Q: What does SevenNet-0 (machine-learned potential) give for Fe$_{4}$SrKAs$_{4}$ (space group No. 12)?
A: The arithmetic mean of the Voigt and Reuss shear moduli is 25.92 GPa, the E$_{VRH}$ is 67.26 GPa, the Poisson's ratio (Voigt–Reuss–Hill average) is 0.298, the v$_{L}$ (polycrystal) is 3.994 km s⁻¹, the speed of sound (shear waves, polycrystal) is 2.143 km s⁻¹ and the Θ$_{D}$ (elastic) is 266.4 K.